Computed values

With DFT (r2SCAN), we obtain for antimony diffusing interstitially in hexagonal Ti$_{2}$AlC [No. 194] a m_Sb, lowest-energy state of 0 μB, a ground-state relaxation volume of 14.1 Å^3, a shortest Sb-Ti distance in the lowest-energy state of 2.88 Å and a shortest Sb-Al distance in the lowest-energy state of 3.14 Å.